Within the study of adsorption in HSE06 (starting from r2SCAN's structures), a (100) slab of orthorhombic BeZn2P6 (Pna2_1, #33) is found to have an adsorption energy of CO by HSE06 of -0.79 eV.

Within the study of adsorption in HSE06 (starting from r2SCAN's structures), a (0001) slab of ilmenite-type NiMnO3 (R-3, #148) (slab: large) is found to have an adsorption energy of CO by HSE06 of -0.34 eV.

Within the study of adsorption in HSE06 (starting from r2SCAN's structures), a (010) slab of monoclinic CuMg2InW4O16 (P2/c, #13) is found to have an adsorption energy of CO by HSE06 of -0.72 eV.

A (100) slab of cubic manganese gallate (Fd-3m, #227) (slab: large) was studied in the study of adsorption in HSE06 (starting from r2SCAN's structures), where its adsorption energy of CO by HSE06 equals -0.45 eV.

Within the study of adsorption in HSE06 (starting from r2SCAN's structures), the (110) surface of PdSiSe3 (P4/m) (slab: large) is found to have an adsorption energy of CO by HSE06 of -0.12 eV.

Within the study of adsorption in HSE06 (starting from r2SCAN+rVV10's structures), a (110) slab of orthorhombic KLaCu2Sb2S6 (Pmn2_1, #31) (slab: large) is found to have an adsorption energy of CO by HSE06 of -0.66 eV.

A (121) slab of vysotskite (palladium sulfide) (P4_2/m, #84) (slab: large) was studied in the study of adsorption in HSE06 (starting from r2SCAN's structures), where its adsorption energy of CO by HSE06 equals -1.24 eV.

Within the study of adsorption in HSE06 (starting from r2SCAN's structures), the (0001) surface of V14Ge7C8 (P-6m2) is found to have an adsorption energy of CO by HSE06 of -0.19 eV.

A (011) slab of orthorhombic CsLiHfTe3 (Cmcm, #63) (slab: large) was studied in the study of adsorption in HSE06 (starting from r2SCAN+rVV10's structures), where its adsorption energy of CO by HSE06 equals -0.69 eV.

The (112) surface of AgInHfS4 (P4122) was studied in the study of adsorption in HSE06 (starting from r2SCAN+rVV10's structures), where its adsorption energy of CO by HSE06 equals -0.58 eV.

A (110) slab of cubic HfPtSn (F-43m, #216) (slab: large) was studied in the study of adsorption in HSE06 (starting from r2SCAN+rVV10's structures), where its adsorption energy of CO by HSE06 equals -1.61 eV.

Within the study of adsorption in HSE06 (starting from r2SCAN's structures), a (001) slab of monoclinic VNi5 (P2/m, #10) is found to have an adsorption energy of CO by HSE06 of -1.17 eV.